First-principles data

| crystal | system | method | a-axis length [angstrom] | c-axis lattice parameter [angstrom] | relative change in volume per atom [%] |
|---|---|---|---|---|---|
| corundum-type Ga₂O₃ | Ge atom occupying an O lattice site, 1 in 24 | DFT (r2SCAN) | 5.072 | 13.80 | 8.588 |